First-principles data

HSE06-D3(BJ)//r2SCAN+rVV10 predicts that the reaction O-H* + Mo(MeCp)(CO)2(NO) → O-Mo(CO)2(NO)* + MeCpH (Mo(MeCp)(CO)2(NO) = dicarbonyl(methylcyclopentadienyl)(nitrosyl)molybdenum) at a full inhibitor layer of bis(dimethylamino)dimethylsilane (bound by SiMe2(NMe2)2 + H* → SiC4H12N* + C2H7N; 1.8 per nm²) on amorphous Al2O3 with 7.2 OH per 100 Å² of surface (1.11 nm² of surface per supercell) (remark: not checked against measurements; one patch of a glass that a learned potential made; the slab has a lower form) has a reaction energy (from the separated reactants to the adsorbed products) of 1.67 eV and a reaction energy (from the separated reactants to the separated products) of 0.98 eV.